| Formula | Symmetry | System | Method | Remark | Surface energy σ [J m⁻²] | expt. |
|---|---|---|---|---|---|---|
| SrAg2As2 | P4/nmm | (100) surface, 6.6 Å film | PET-OMat-S (machine-learned potential) | - | 0.58 | - |
| Al2NP | P-4m2 | (100)-oriented surface, 16.0 Å thin film | r2SCAN | - | 0.95 | - |
| MoSi | P213 | (001)-oriented surface, 9.7 Å thin film | PBEsol | - | 2.47 | - |
| Tl2VCS | P-6m2 | (11-20)-oriented surface, 3.5 Å thin film | MACE-MPA-0 (machine-learned potential) | - | 0.67 | - |
| TaNb4N5 | I4/m | (001)-oriented surface, 8.7 Å thin film | PET-MAD-S 1.6 (machine-learned potential) | - | 1.23 | - |
| α-cristobalite SiO2 | P41212 | (001) surface, 8.8 Å film | PBEsol | - | 2.04 | SiO2 (amorphous): mean surface energy 0.259 J/m² (296 K, surface in air, HF solution calorimetry) |
| FeNi3B2 | Fmm2 | (110)-oriented surface, 3.6 Å thin film | LDA | not the ground state; doubtful: it includes the strain energy of another functional's geometry | 2.88 | - |
| lithium-intercalated graphite (LiC6) | - | (10-10)-oriented surface, 3.7 Å thin film | SevenNet-0 (machine-learned potential) | - | 3.60 | - |
| cristobalite-type germanium oxide | P41212 | (001)-oriented surface, 5.5 Å thin film | PBEsol | doubtful: it includes the strain energy of another functional's geometry | 1.55 | - |
| KSr2AsI2 | P-6m2 | (11-20)-oriented surface, 6.7 Å thin film | PBEsol | - | 0.44 | - |
| Pb2TiSnO6 | Amm2 | (010)-oriented surface, 12.0 Å thin film | PBE | - | 0.53 | - |
| Rb2SiBrI5 | I4mm | (100)-oriented surface, 3.9 Å thin film | CHGNet 0.3.0 (machine-learned potential) | - | 0.05 | - |
| Pb3C2Ge | P3m1 | (11-20)-oriented surface, 3.9 Å thin film | WC | doubtful: it includes the strain energy of another functional's geometry | 0.41 | - |
| Mg5S4Te | R-3m | (11-20)-oriented surface, 3.8 Å thin film | RPBE | doubtful: it includes the strain energy of another functional's geometry | 0.41 | - |
| TaNbCN | P3m1 | (11-20)-oriented surface, 9.0 Å thin film | PBE | - | 2.68 | - |
| KSbO3 | R-3 | (10-11) surface, 18.2 Å film | SevenNet-l3i5+D3(BJ) (machine-learned potential) | - | 0.91 | - |